Calculated properties

Crystal; Space group; observed; Theory; Theoretical Eg^dir [eV]
AgGaS2; R3m; AgGaS2 (chalcopyrite, I-42d): band gap 2.69 eV (300 K, direct); PBE+D3(BJ); 0.869
Sn2GeSiO8; Cmm2; -; HSE06@PBE; 2.933
SrCaHf2O6; P4/mmm; -; HSE06@PBE; 5.889
SnSi5C6; Cm; -; WC; 1.192